Computed values

MgPSe3, Si substitutional on P in a sheet, 12.5% Si | DFT-HSE06 | computed largest spacing between adjacent energy levels near the Fermi level 2.804 eV | largest atomic spin magnetic moment 0.130 μ_B